First-principles data

1. Ni₅CoMn₄ (space group #123): PBE energy of formation 0.00 eV per atom
2. Cd₈NaCsAs₆ (space group #47): MACE-MPA-0 (machine-learned potential) energy of formation -0.20 eV per atom
3. Ni₃Pd (space group #47): SevenNet-0 (machine-learned potential) energy of formation 0.07 eV per atom
4. PtFe₆Mn (space group #65): r2SCAN (remark: doubtful: it includes the strain energy of another functional's geometry) energy of formation -0.06 eV per atom